r²SCAN run on AuPd9Sn2 (space group P4/mmm) finished: lattice parameter along the a axis = 4.016 Å, lattice parameter c = 11.81 Å
optPBE-vdW run on Cl4Cs2F2Ge (space group I4/mmm) finished: calculated band gap = 3.19 eV
r²SCAN+D3(BJ) run on (010)-oriented Al4As4GaP surface (space group Imm2), film thickness 10.0 Å finished: ionization energy = 5.59 eV
SevenNet-l3i5 (machine-learned potential) run on La4PSe3 (space group I4/mmm) finished: single-crystal elastic constant C44 = 16.07 GPa, Poisson's ratio (Hill) = 0.303, v_L (polycrystal) = 4.263 km/s, speed of sound (shear waves, polycrystal) = 2.268 km/s, Θ_D (elastic) = 247.5 K
DFT-LDA run on In4N3P (space group Pm), neutral P interstitial, 32-atom cell finished: total spin magnetic moment of the cell = 0.961 μ_B, maximum local spin moment = 0.219 μ_B
r²SCAN+SOC run on CaFeCoC2 (space group I-4m2), Cd substituting for Ca, 1 in 5 finished: substitution energy E_sub = 3.05 eV
r²SCAN+D3(BJ) run on Ga7InSe6Te2 (space group P3m1) finished: lattice parameter along the a axis = 3.862 Å, lattice parameter c = 32.93 Å
GGA-PBEsol run on AtCd4Cl7 (space group P1) (remark: doubtful) finished: hole effective mass m_h* harmonically averaged over directions = 1.820 m₀
rev-vdW-DF2 run on HfV4Zr (space group F-43m), W_{Hf}, 1 out of 4 finished: substitution energy E_sub = 0.03 eV
DFT-LDA run on In3P2As (space group Pmn21), (100) surface, 6.3 Å film finished: electron affinity (EA) = 4.69 eV
LDA+U run on Ba3TiFe2O9 (space group P-3m1), neutral Li interstitial, 30-atom cell finished: calculated gap between the highest occupied and lowest unoccupied levels = 0.000 eV
HSE run on (010)-oriented Al4AsGaP4 surface (space group Cm), film thickness 5.8 Å finished: calculated band gap = 1.11 eV